Calculated properties

orthorhombic niobium vanadium carbide (NbV2C) (#63), (010) surface plane, 13.2 Å thick layer by GGA-PBEsol -> surface energy per unit area 3.11 J/m^2
orthorhombic O3SiZn (#30), (010) surface plane, 10.8 Å thick layer by HSE -> surface energy per unit area 0.76 J/m^2